[DFT-PBEsol] trigonal Co6Ge2MgSi4 [P3m1, trigonal]: density = 6.811 g/cm³, mean distance to the nearest neighbour = 2.349 Å, lattice constant a = 4.898 Å, lattice constant c = 7.458 Å, mean distance from Ge to its 6 nearest neighbours = 2.449 Å, mean distance from Si to its 6 nearest neighbours = 2.375 Å
[DFT-r2SCAN] trigonal ordered Ga0.5Al0.5Bi [P3m1, trigonal], (11-20) face, thickness t = 6.7 Å: electron affinity = 4.3 eV